First-principles data

Zn_Hf defect near the interface between amorphous HfO2 and the amorphous InGaZnO4 beneath it, z = 1.3 Å into a-HfO2 (z = 0 at interface 2), bonding neighbors: 6 O
functional: TASK
remark: one site in one model; a metastable level in HSE06; the glass itself may hold the carrier; includes a wider rearrangement of the stack; involves a charge at which the stack's own anions bond to each other; the same calculation in HSE06 missed its lab check
(+2/+1) charge transition level above the a-InGaZnO4 VBM: 0.57 eV
(+1/0) charge transition level above the a-InGaZnO4 VBM: 0.65 eV

C on O's site with added H near the interface of amorphous SiO2 on amorphous InGaZnO4 (model 2), 1.9 Å into the a-InGaZnO4 from interface 1
functional: HISS
remark: one site in one model; a metastable level in HSE06; the glass itself may hold the carrier; includes a wider rearrangement of the stack; its depth differs with its charge; the same calculation in HSE06 missed its lab check
(+3/+2) charge transition level above the a-InGaZnO4 VBM: 3.55 eV

C_O defect near the interface between amorphous Al2O3 and the amorphous InGaZnO4 beneath it, 0.1 Å into the a-InGaZnO4 from interface 2
functional: HISS
remark: one site in one model; a metastable level in HSE06; the glass itself may hold the carrier; includes a wider rearrangement of the stack; an unsure charge correction; its depth differs with its charge; the same calculation in HSE06 missed its lab check
(+3/+2) charge transition level above the a-InGaZnO4 VBM: 3.27 eV